Calculated properties

cubic boron arsenide (F-43m), vacancy–H defect pair (V_{As}–H_{i}), charge +1, C3v symmetry, local vibrational mode: the highest of 3 found about its light atoms, mainly a stretch of B-H by DFT-r2SCAN => change in harmonic wavenumber upon deuteration at the defect's H site -651.4 cm⁻¹, harmonic H/D frequency ratio with the defect's H replaced by D 1.359, isotopic shift of the harmonic frequency on replacing ¹¹B with ¹⁰B at one site 1.20 Å from the H atom of the defect 9.8 cm⁻¹
wurtzite GaN (P63mc), interstitial N next to interstitial N, charge +1, C1 symmetry, local vibrational mode: the 7th highest of 7, in a phonon gap by DFT-r2SCAN (remark: its lab check passed, but had no case like this) => Δω_harm (¹⁴N → ¹⁵N at both defect N sites) -3.7 cm⁻¹